Simulation summary

With HSE06 + spin-orbit coupling, we obtain for Hg2CdS3 in #36 a undoped carriers of each sign (600 K) of 9.2e+14 per cm³ and a undoped carriers of each sign (900 K) of 5e+16 per cm³.
With r2SCAN + spin-orbit coupling, we obtain for Si3C in #115 (remark: The undoped crystal's own electrons and holes change the coefficient by 10 μV/K or more up to 10²⁰ per cm³ at 300 K, up to 10²¹ at 600 K and up to 10²¹ at 900 K, and the second set's often at heavier doping and lower temperature too. Those values hang on the overlap, and on giving electrons and holes the same relaxation time. r2SCAN can close a real gap. HSE06 gives these bands no gap) a undoped carriers of each sign (300 K) of 1.6e+20 per cm³, a undoped carriers of each sign (600 K) of 2.2e+20 per cm³ and a undoped carriers of each sign (900 K) of 3.2e+20 per cm³.
With HSE06 + spin-orbit coupling, we obtain for CaYCuSe2S in #63 a undoped carriers of each sign (900 K) of 7.4e+14 per cm³.
Calculations on pyrite-type SiAs2 in #205 with r2SCAN + spin-orbit coupling (remark: The undoped crystal's own electrons and holes change the coefficient by 10 μV/K or more up to 10²¹ per cm³ at 300 K, up to 10²¹ at 600 K and up to 10²¹ at 900 K, and the second set's often at heavier doping and lower temperature too. Those values hang on the overlap, and on giving electrons and holes the same relaxation time. r2SCAN can close a real gap. HSE06 gives these bands no gap) yield a undoped carriers of each sign (300 K) of 8.8e+20 per cm³, a undoped carriers of each sign (600 K) of 9e+20 per cm³ and a undoped carriers of each sign (900 K) of 9.5e+20 per cm³.
With HSE06 + spin-orbit coupling, we obtain for Cd5Te4S in #160 a undoped carriers of each sign (600 K) of 2.7e+15 per cm³ and a undoped carriers of each sign (900 K) of 8.6e+16 per cm³.
Calculations on AuAlTe2 in #72 with HSE06 + spin-orbit coupling yield a undoped carriers of each sign (900 K) of 4.5e+15 per cm³.
Calculations on BaSi2P2 in #105 with HSE06 + spin-orbit coupling yield a undoped carriers of each sign (900 K) of 1.7e+16 per cm³.
Calculations on B2 IrAl in #221 with r2SCAN + spin-orbit coupling (remark: The undoped crystal's own electrons and holes change the coefficient by 10 μV/K or more up to 10²¹ per cm³ at 300 K, up to 10²¹ at 600 K and up to 10²¹ at 900 K, and the second set's often at heavier doping and lower temperature too. Those values, of which some even have their sign reversed, hang on the overlap, and on giving electrons and holes the same relaxation time. HSE06 gives these bands no gap) yield a undoped carriers of each sign (300 K) of 2.1e+21 per cm³, a undoped carriers of each sign (600 K) of 2.1e+21 per cm³ and a undoped carriers of each sign (900 K) of 2.2e+21 per cm³.
With HSE06 + spin-orbit coupling, we obtain for Ag3Sc3TiS8 in R-3m a undoped carriers of each sign (900 K) of 1.7e+16 per cm³.
Calculations on ScNbIr2Sb2 in #31 with r2SCAN + spin-orbit coupling (remark: The undoped crystal's own electrons and holes change the coefficient by 10 μV/K or more up to 10¹⁸ per cm³ at 600 K and up to 10¹⁹ at 900 K, and the second set's often at heavier doping and lower temperature too. Those values, of which some even have their sign reversed, hang on the gap, and on giving electrons and holes the same relaxation time. HSE06 gives these bands a gap of 0.94 eV) yield a undoped carriers of each sign (300 K) of 6.8e+14 per cm³, a undoped carriers of each sign (600 K) of 4.2e+17 per cm³ and a undoped carriers of each sign (900 K) of 4.8e+18 per cm³.
Calculations on CoAs2 in #14 with r2SCAN + spin-orbit coupling (remark: The undoped crystal's own electrons and holes change the coefficient by 10 μV/K or more up to 10¹⁸ per cm³ at 300 K, up to 10²⁰ at 600 K and up to 10²⁰ at 900 K, and the second set's often at heavier doping and lower temperature too. Those values, of which some even have their sign reversed, hang on the gap, and on giving electrons and holes the same relaxation time. r2SCAN usually makes a gap too narrow. HSE06 gives these bands a gap of 0.28 eV) yield a undoped carriers of each sign (300 K) of 4.2e+17 per cm³, a undoped carriers of each sign (600 K) of 1.7e+19 per cm³ and a undoped carriers of each sign (900 K) of 7.6e+19 per cm³.
Calculations on Ba5Bi2OTe in #123 with HSE06 + spin-orbit coupling yield a undoped carriers of each sign (300 K) of 1.8e+15 per cm³, a undoped carriers of each sign (600 K) of 2.5e+17 per cm³ and a undoped carriers of each sign (900 K) of 1.9e+18 per cm³.